PrMo2Si2C (space group P4/mmm) | DFT-PBEsol | phonon contribution to the resistivity at T = 300 K along the best-conducting axis 39.34 micro-ohm cm | ratio of the largest to the smallest principal resistivity 1.21 | resistivity due to phonon scattering at 77 K, calculated with Ziman's formula 4.85 micro-ohm cm | temperature coefficient of the phonon-limited resistivity at 300 K 0.406 % per K | Drude transport lifetime τtr at T = 300 K 7.9 fs | unscreened plasma energy ħω_p calculated with the PBEsol functional 3.85 eV
Na2Pt(OH)6 (space group P-3) | r2SCAN+rVV10 | calculated density 4.37 g/cm^3 | formation energy with respect to competing phases -34 meV/atom | cohesion energy 3.86 eV per atom